Simulation summary

HISS predicts that a vacant O site near the interface of (001)-oriented monoclinic HfO2 on amorphous SiO2 (interface 2, depth 4.6 Å into a-SiO2, 2 silicon neighbors) (remark: one site in one model; shallow levels aren't counted) has a stable charge with the Fermi level at the VBM of monoclinic HfO2 of 2 e and a stable charge with the Fermi level at the CBM of monoclinic HfO2 of 0.00 e.